Computed values

Compound & Space group & Functional & Result \\
\hline
Cu$_{2}$NiMn$_{3}$O$_{8}$ & R$\bar{3}$m, no. 166 & r2SCAN+U & rms displacement along one axis at 298 K (Cu) 0.086 Å; rms displacement along one axis at 298 K (Ni) 0.068 Å; rms displacement along one axis at 298 K (Mn) 0.062 Å; rms displacement along one axis at 298 K (O) 0.076 Å \\
AgCuPdF6 & P42nm & r2SCAN meta-GGA & rms displacement along one axis at 298 K (Ag) 0.115 Å; rms displacement along one axis at 298 K (Cu) 0.093 Å; rms displacement along one axis at 298 K (Pd) 0.093 Å; rms displacement along one axis at 298 K (F) 0.134 Å \\
LiB(OH)$_{4}$ & Pbca, no. 61 & r2SCAN meta-GGA & rms displacement along one axis at 298 K (Li) 0.118 Å; rms displacement along one axis at 298 K (H) 0.157 Å; rms displacement along one axis at 298 K (B) 0.096 Å; rms displacement along one axis at 298 K (O) 0.113 Å \\
BaTb2NiO5 & Immm & r2SCAN+U & rms displacement along one axis at 298 K (Ba) 0.094 Å; rms displacement along one axis at 298 K (Tb) 0.061 Å; rms displacement along one axis at 298 K (Ni) 0.074 Å; rms displacement along one axis at 298 K (O) 0.087 Å \\
YZrO$_{3}$ & C2, no. 5 & r2SCAN meta-GGA & rms displacement along one axis at 298 K (Y) 0.061 Å; rms displacement along one axis at 298 K (Zr) 0.066 Å; rms displacement along one axis at 298 K (O) 0.075 Å \\
NaLiSe & Pnma, no. 62 & r2SCAN meta-GGA & rms displacement along one axis at 298 K (Na) 0.137 Å; rms displacement along one axis at 298 K (Li) 0.132 Å; rms displacement along one axis at 298 K (Se) 0.103 Å \\
NiV2Te2O10 & P-1 & r2SCAN+U & rms displacement along one axis at 298 K (Ni) 0.074 Å; rms displacement along one axis at 298 K (V) 0.070 Å; rms displacement along one axis at 298 K (Te) 0.072 Å; rms displacement along one axis at 298 K (O) 0.087 Å \\
trigonal V$_{6}$C$_{5}$ & - & r2SCAN meta-GGA & rms displacement along one axis at 298 K (V) 0.050 Å; rms displacement along one axis at 298 K (C) 0.057 Å \\
La$_{4}$MnSi$_{3}$O$_{13}$ & P6$_{3}$, no. 173 & r2SCAN+U & rms displacement along one axis at 298 K (La) 0.071 Å; rms displacement along one axis at 298 K (Mn) 0.086 Å; rms displacement along one axis at 298 K (Si) 0.067 Å; rms displacement along one axis at 298 K (O) 0.092 Å \\
AlCrF$_{6}$ & R$\bar{3}$, no. 148 & r2SCAN+U & rms displacement along one axis at 298 K (Al) 0.067 Å; rms displacement along one axis at 298 K (Cr) 0.064 Å; rms displacement along one axis at 298 K (F) 0.091 Å \\
BaNb$_{2}$O$_{3}$(PO$_{4}$)$_{2}$ & R$\bar{3}$c, no. 167 & r2SCAN meta-GGA & rms displacement along one axis at 298 K (Ba) 0.107 Å; rms displacement along one axis at 298 K (Nb) 0.073 Å; rms displacement along one axis at 298 K (P) 0.072 Å; rms displacement along one axis at 298 K (O) 0.100 Å \\
Ca$_{2}$YAgSe$_{4}$ & P2/m, no. 10 & r2SCAN+rVV10 & rms displacement along one axis at 298 K (Ag) 0.219 Å; rms displacement along one axis at 298 K (Ca) 0.102 Å; rms displacement along one axis at 298 K (Y) 0.093 Å; rms displacement along one axis at 298 K (Se) 0.097 Å \\
D1a WNi$_{4}$ & - & r2SCAN meta-GGA & rms displacement along one axis at 298 K (W) 0.053 Å; rms displacement along one axis at 298 K (Ni) 0.062 Å \\
hexagonal Ga$_{2}$Co$_{3}$Sm & No. 191 & r2SCAN meta-GGA & rms displacement along one axis at 298 K (Sm) 0.085 Å; rms displacement along one axis at 298 K (Co) 0.080 Å; rms displacement along one axis at 298 K (Ga) 0.082 Å \\
Aurivillius-phase SrBi$_{2}$Ta$_{2}$O$_{9}$ & Cmc2$_{1}$, no. 36 & r2SCAN meta-GGA & rms displacement along one axis at 298 K (Sr) 0.079 Å; rms displacement along one axis at 298 K (Bi) 0.091 Å; rms displacement along one axis at 298 K (Ta) 0.058 Å; rms displacement along one axis at 298 K (O) 0.092 Å \\
β-CsCl & - & r2SCAN+rVV10 & rms displacement along one axis at 298 K (Cs) 0.187 Å; rms displacement along one axis at 298 K (Cl) 0.194 Å \\
BaCaTe2 & R-3m & r2SCAN+rVV10 & rms displacement along one axis at 298 K (Ba) 0.110 Å; rms displacement along one axis at 298 K (Ca) 0.115 Å; rms displacement along one axis at 298 K (Te) 0.107 Å \\
γ′-Ni$_{3}$Al & Pm$\bar{3}$m, no. 221 & r2SCAN meta-GGA & rms displacement along one axis at 298 K (Ni) 0.065 Å; rms displacement along one axis at 298 K (Al) 0.070 Å \\
MgCu2-type ThRu$_{2}$ & - & r2SCAN meta-GGA & rms displacement along one axis at 298 K (Th) 0.110 Å; rms displacement along one axis at 298 K (Ru) 0.102 Å \\
HfS$_{2}$ & Fd$\bar{3}$m, no. 227 & r2SCAN meta-GGA & rms displacement along one axis at 298 K (Hf) 0.092 Å; rms displacement along one axis at 298 K (S) 0.088 Å \\
MgMnN2 & R-3m & r2SCAN meta-GGA & rms displacement along one axis at 298 K (Mg) 0.062 Å; rms displacement along one axis at 298 K (Mn) 0.051 Å; rms displacement along one axis at 298 K (N) 0.058 Å \\
CoPtIrO6 & P-31c & r2SCAN+U & rms displacement along one axis at 298 K (Co) 0.074 Å; rms displacement along one axis at 298 K (Pt) 0.056 Å; rms displacement along one axis at 298 K (Ir) 0.057 Å; rms displacement along one axis at 298 K (O) 0.076 Å \\
Ca$_{3}$Ni$_{7}$B$_{2}$ & R$\bar{3}$m, no. 166 & r2SCAN meta-GGA & rms displacement along one axis at 298 K (Ca) 0.088 Å; rms displacement along one axis at 298 K (Ni) 0.074 Å; rms displacement along one axis at 298 K (B) 0.079 Å \\
antiperovskite Ca3BiN & Pm-3m & r2SCAN meta-GGA & rms displacement along one axis at 298 K (Ca) 0.094 Å; rms displacement along one axis at 298 K (Bi) 0.087 Å; rms displacement along one axis at 298 K (N) 0.081 Å \\